DFT results

Compound  Space group  System  observed  Theory  Remark  Result
GaB3N2P2  P3m1  -  -  rev-vdW-DF2  -  V/N 14.1 Å^3/atom
WMoS3Te  P3m1  -  -  GW (G0W0@LDA)  -  calculated smallest direct gap 1.617 eV
half-Heusler NiZnSb  -  -  -  PET-OMat-S (machine-learned potential)  -  E_form -0.23 eV atom⁻¹
MoSb  P63/mmc  lattice fixed to that of CrSb  -  GGA-PBEsol  -  magnetic moment 0.00 Bohr magnetons per atom
Na2TaNbO6  R-3  -  -  GGA-PBEsol  -  E_form -2.64 eV atom⁻¹
L21 TiCo2Mn  -  applied [110]–[001] shear of +3.6%  -  GGA-PBE  -  density of states N(E) averaged over approximately E_F ± 0.2 eV 0.487 states/eV per atom; average v_F 2.946 10⁵ m/s; spin polarisation of the electronic states near the Fermi level 60.05 %; largest on-site spin moment 3.115 Bohr magnetons; E_strained − E_unstrained 5.272 meV per atom; stress in shear 3.729 GPa
ZrHfO4  I-4m2  -  -  GGA-PBEsol  -  elastic stiffness coefficient c33 226.8 GPa; elastic stiffness coefficient c44 22.25 GPa; Voigt-Reuss-Hill Poisson ratio ν_VRH 0.393; aggregate compressional wave velocity V_P 6.136 km s⁻¹; aggregate shear-wave velocity V_S 2.572 km s⁻¹; Debye characteristic temperature from elastic data 359.4 K
L10 NiFe  -  -  Fe0.5Ni0.5 (alloy, Fm-3m): ordered moment = 2.6 μB (for Fe, neutron diffraction and magnetometry)  GGA-PBEsol  -  density of states N(E) averaged over approximately E_F ± 0.2 eV 0.647 states/eV per atom; average v_F 4.595 10⁵ m/s; spin polarisation of the electronic states near the Fermi level -43.47 %; largest on-site spin moment 2.668 Bohr magnetons
HfH2  I4/mmm  lattice fixed to that of TiH2  -  GGA-PBEsol  doubtful  average v_F 4.543 10⁵ m/s
YAl5N6  P3m1  (11-20) biaxial strain, ε = +3%  -  GGA-PBE  -  ε_zz (z normal to the (11-20) plane) -1.592 %
Sr2HfSnO6  I4/m  uniaxial [110] strain of -3%, laterally clamped  -  r²SCAN  doubtful  hole effective mass (harmonic mean over directions) 2.006 m₀
Zr2FeSe2S2  Cm  (001) biaxial strain, ε = +1%  -  GGA-PBE  -  V/N 21.7 Å^3/atom